Simulation summary

r²SCAN predicts that Ge5 Ni1 Pt4 Ti5 (#160) (at p = 3 GPa) has a hole effective mass (harmonic mean over directions) of 0.746 mₑ.
HSE03+SOC gives Al5 Rh2 Ti1 (#8) (uniaxially strained by -0.8% along [001]) a DOS near E<sub>F</sub> (about ±0.2 eV) of 0.410 states/eV per atom.
HSE predicts that SrCa3Ge6 (Pm) has a heat of formation of -0.31 eV per atom.
HSE06+D3 predicts that Cd1 I3 Li1 (#12) (uniaxially strained by +1.6% along [100]) has a unit-cell edge length a of 14.90 Å, a unit-cell edge length b of 4.326 Å, a cell length c of 11.96 Å, a D<sub>calc</sub> of 4.320 g/cm³, an average nearest-neighbor distance ⟨d<sub>NN</sub>⟩ of 2.810 Å and a distance from lithium to the closest atom in its first coordination shell of 2.844 Å.
rev-vdW-DF2 gives GeP (R-3m) an incompressibility of 41 GPa.
rVV10 gives Fe1 Ga1 Mn1 V1 (#216) a polycrystalline Poisson's ratio ν (Hill average) of 0.282, an aggregate compressional wave velocity V<sub>P</sub> of 6.643 km/s, a transverse elastic wave velocity in the polycrystal of 3.659 km/s and a θ<sub>D</sub> from the mean sound velocity of 529.0 K.
EAM (force field) predicts that W3MoCu2Al10 (P4/mmm) has a lowest ω<sub>opt</sub>(Γ) (< 0 if imaginary) of -28.15 cm^-1.
r²SCAN predicts that Cd2 O10 P2 U1 (#12) has a hole effective mass (harmonic mean over directions) of 1.670 mₑ, an arithmetic mean of the Voigt and Reuss shear moduli of 37.47 GPa, a VRH Young's modulus of 96.45 GPa, a polycrystalline Poisson's ratio ν (Hill average) of 0.287 and an aggregate compressional wave velocity V<sub>P</sub> of 4.869 km/s.
EAM (force field) predicts that Ti4CoAu (P4/mmm) (remark: doubtful: it relaxed to a cell whose proportions differ from the given one's by over 8%) has a lowest ω<sub>opt</sub>(Γ) (< 0 if imaginary) of 63.97 cm^-1.
optB86b-vdW gives PuSe2 (P4/nmm) a DOS near E<sub>F</sub> (about ±0.2 eV) of 1.985 states/eV per atom, a DOS spin polarization near E<sub>F</sub> of 92.39 % and a highest spin moment of any atom of 5.018 μ_B.
WC gives Ba1 Na6 Sb1 (#166) a heat of formation of -0.12 eV per atom.
HSE gives Co1 Hf4 Zr1 (#123) (uniaxially strained by -2.4% along [001]) a DOS near E<sub>F</sub> (about ±0.2 eV) of 0.756 states/eV per atom.
DD-PBE0 gives Ba3 O1 S4 Si1 (#160) a calculated bandgap energy of 4.56 eV.
WC gives In1 Ti3 (#139) a calculated bandgap energy of 0.00 eV.
HSE06+D3(BJ) predicts that C<sub>48</sub>H<sub>20</sub>Cl<sub>4</sub> (#2) has a calculated bandgap energy of 2.65 eV.
DFT-LDA predicts that tetragonal bismuth oxybromide (#129) has an average electron effective mass of 0.35 mₑ.